InAl3C3 in #187 by rSCAN → D(E) averaged from about 0.4 eV below to about 0.4 eV above EF 0.215 states/eV per atom
ordered Hf0.5Zr0.5Ru in #225 by PBEsol → D(E) averaged from about 0.4 eV below to about 0.4 eV above EF 0.329 states/eV per atom
gray antimony (Sb), arsenic at a substitutional site (As(Sb)), 1 of 32 replaced by PBE (remark: doubtful) → D(E) averaged from about 0.4 eV below to about 0.4 eV above EF 0.181 states/eV per atom
Ti3CN2 in #164, titanium-site hafnium (Hf(Ti)) (next to 3 C and 3 N), 16.7% Hf doping by PBEsol → D(E) averaged from about 0.4 eV below to about 0.4 eV above EF 0.351 states/eV per atom
Cu3Al in #123 by revPBE → D(E) averaged from about 0.4 eV below to about 0.4 eV above EF 0.295 states/eV per atom
TaNbW2S8, neutral tungsten-site vacancy (V(W)) in a sheet, 36-atom host supercell by r²SCAN (remark: doubtful) → D(E) averaged from about 0.4 eV below to about 0.4 eV above EF 0.452 states/eV per atom
ordered Sn1.5Ge0.5C in #156 by LDA (VWN) → D(E) averaged from about 0.4 eV below to about 0.4 eV above EF 0.194 states/eV per atom
MoRuN2 in #194, neutral ruthenium-site vacancy (V(Ru)), 32-atom host supercell by rSCAN → D(E) averaged from about 0.4 eV below to about 0.4 eV above EF 0.624 states/eV per atom
Hf5ZrN6 in #10, neutral interstitial oxygen (O(i)), 24-atom host supercell by r2SCAN+rVV10 → D(E) averaged from about 0.4 eV below to about 0.4 eV above EF 0.250 states/eV per atom
rock-salt AlAs in Fm-3m by vdW-DF-cx (remark: doubtful) → D(E) averaged from about 0.4 eV below to about 0.4 eV above EF 0.330 states/eV per atom
rock-salt yttrium arsenide in #225 by LAK → D(E) averaged from about 0.4 eV below to about 0.4 eV above EF 0.069 states/eV per atom
ordered HgS0.5Te0.5 in #160 by LDA → D(E) averaged from about 0.4 eV below to about 0.4 eV above EF 0.110 states/eV per atom